Calculated properties

When a Ga dangling bond (backed by two As and one O) near the interface of Al2O3 on cation-terminated In0.5Ga0.5As(001) (0.5 Å into the In0.5Ga0.5As from interface 1, the upper cation-terminated (001) face of In0.5Ga0.5As against Al2O3, total charge 0, reaction: Ga-H → H in one of that atom's back bonds) is calculated with HSE06 + transition-state theory with a kT/h prefactor (remark: one path at one site in one model; the bonds that change differ from those named; not checked against measurements), the log₁₀ of the forward reaction rate (s⁻¹) including zero-point energy at 125 °C is -4.0 and the log₁₀ of the forward reaction rate (s⁻¹) including zero-point energy at 400 °C is 3.1. When an intact Ga–O bond close to the SiO2/polar-face GaN interface (0.0 Å into the GaN from interface 1, the Ga face, (0001), of GaN against SiO2, total charge 0, reaction: among the atoms of Ga-O + HF, a step that breaks Ga-O, Ga-F and O-H and forms Ga-F, Ga-O and O-H) is calculated with r²SCAN+rVV10 + transition-state theory with a kT/h prefactor (remark: one path at one site in one model; a more direct path may be much lower; may include a change elsewhere in the stack; not checked against measurements), the log₁₀ of the forward reaction rate (s⁻¹) including zero-point energy at 125 °C is 7.3, the log₁₀ of the forward reaction rate (s⁻¹) including zero-point energy at 400 °C is 9.8, the log10 of the reverse-reaction rate per second with zero-point vibrational energy correction, 125 °C is -0.9 and the log10 of the reverse-reaction rate per second with zero-point vibrational energy correction, 400 °C is 5.0. We ran RPBE + transition-state theory with a kT/h prefactor on an unbroken Si-N bond near the Si3N4-on-Si(001) interface (1.7 Å into the amorphous Si3N4 from interface 2, total charge 0, reaction: among the atoms of Si-N + H2, a step that breaks H-H and forms Si-H and N-H) (remark: one path at one site in one model; a more direct path may be much lower; not checked against measurements) and found that its log₁₀ of the forward reaction rate (s⁻¹) including zero-point energy at 125 °C is -15.9, its log₁₀ of the forward reaction rate (s⁻¹) including zero-point energy at 400 °C is -3.9, its log10 of the reverse-reaction rate per second with zero-point vibrational energy correction, 125 °C is -0.6 and its log10 of the reverse-reaction rate per second with zero-point vibrational energy correction, 400 °C is 5.2. We ran r²SCAN + transition-state theory with a kT/h prefactor on Si dangling bond back-bonded to two Si and one O near the HfO2/Si(001) interface (0.6 Å into the Si from interface 2, the lower (001) face of Si against HfO2, total charge 0, reaction: Si-H + HF → Si-F + H2) (remark: one path at one site in one model; not checked against measurements) and found that its log₁₀ of the forward reaction rate (s⁻¹) including zero-point energy at 125 °C is -0.3, its log₁₀ of the forward reaction rate (s⁻¹) including zero-point energy at 400 °C is 5.4, its log10 of the reverse-reaction rate per second with zero-point vibrational energy correction, 125 °C is -17.2 and its log10 of the reverse-reaction rate per second with zero-point vibrational energy correction, 400 °C is -4.7.